{"compound": "CdYCu", "space_group": "P-62m", "method": "LDA", "volume [Å³/atom]": 19.4}
{"compound": "ilmenite CdSnO3", "system": "neutral C in an interstitial position, 40-atom supercell, elemental reference states", "method": "HSE06", "remark": "doubtful: it includes the strain energy of another functional's geometry", "formation energy [eV]": 5.52}
{"compound": "Sc2SnN", "space_group": "P63/mmc, no. 194", "system": "(10-10)-oriented surface, slab thickness = 14.1 Å", "method": "r2SCAN+SOC", "work function [eV]": 3.35}
{"compound": "Ti2N2S", "space_group": "Cmc21, no. 36", "method": "r2SCANh", "calculated band gap [eV]": 2.14}
{"compound": "ordered Mg0.8Zn0.2In", "space_group": "P4/mmm, no. 123", "system": "(101)-oriented surface, slab thickness = 12.6 Å", "method": "HISS", "work function [eV]": 3.82}
{"compound": "MnP-type ZrTe", "space_group": "Pnma", "system": "(110) surface, 8.3 Å film", "method": "GGA-PBEsol", "work function [eV]": 3.87}
{"compound": "PtAu3", "space_group": "I4/mmm", "system": "(100) surface, 6.2 Å film", "method": "LDA", "work function [eV]": 5.70}
{"compound": "MgCe2Cu2", "space_group": "P4/mbm, no. 127", "system": "(100)-oriented surface, slab thickness = 3.9 Å", "method": "GGA-PBEsol", "surface energy [J/m2]": 1.32}
{"compound": "AgPbBr3", "space_group": "Pm, no. 6", "system": "neutral Pb monovacancy, supercell size: 35 atoms", "method": "r2SCAN+rVV10", "largest spin moment on one atom [μB]": 0.158}
{"compound": "LiScSi2O6", "space_group": "C2/c", "system": "(001) surface, 7.5 Å film", "method": "r²SCAN", "ionization energy [eV]": 6.12}
{"compound": "AgGa6Sn", "space_group": "P4/mmm, no. 123", "system": "substitutional Au on the Ag site, 1/4 substitution", "method": "PET-MAD-S 1.6 (machine-learned potential)", "substitution energy [eV]": -0.29}
{"compound": "GdPdIn", "space_group": "P-62m, no. 189", "system": "(10-10)-oriented surface, slab thickness = 6.6 Å", "method": "BEEF-vdW", "net magnetic moment [μB/atom]": 2.42}